Calculated properties

| Crystal | Case | Method | Shortest bond from adsorbate I to surface Ir [Å] | Longest C-H bond length within the adsorbate [Å] | C-C bond length within the adsorbate [Å] | C-I bond length within the adsorbate [Å] |
|---|---|---|---|---|---|---|
| CH3CH2I adsorbed on Ir(111) precovered with 4.8 I per nm² | 1.03 nm² cell | rev-vdW-DF2 | 2.71 | 1.10 | 1.51 | 2.20 |